Simulation summary

Crystal, Symmetry, Case, Theory, Remark, Isotropic hyperfine parameter a(⁶⁹Ga) [MHz], Ga-69 dipolar hyperfine constant A_dip (A∥ = A_iso + 2A_dip) [MHz]
wurtzite GaN, P63mc, "Li on Ga's site next to interstitial Be, charge +1, spin 1/2, about Cs symmetry, nucleus: Ga with 4 N at 1.94 to 1.95 Å, 3.49 Å from the atom with the most spin", r2SCAN on HSE06 geometries, the isotropic part lacks core polarization; in a test radical the isotropic part was over 25% off the all-electron value, -17.5, 0.59
ZB AsGa, -, "N replacing As paired with S replacing As, charge 0, spin 1/2, about Cs symmetry, nucleus: Ga with 1 N at 2.05 Å and 3 As at 2.48 to 2.51 Å, 3.38 Å from the atom with the most spin", r2SCAN on HSE06 geometries, this charge is never the stable one; probably depends on the cell's size; the isotropic part lacks core polarization; in a test radical the isotropic part was over 25% off the all-electron value, 319, 5.85
β-Ga2O3, C2/m, "Al on Ga's site next to Be on Ga's site, charge +1, spin 1, on the Ga site with 4 O at a mean 1.84 Å and the Ga site with 6 O at a mean 2.00 Å, about C1 symmetry, nucleus: Ga with 6 O at 1.91 to 2.18 Å, 2.18 Å from the atom with the most spin", r2SCAN on HSE06 geometries, the isotropic part lacks core polarization; in a test radical the isotropic part was over 25% off the all-electron value, -21.0, -0.18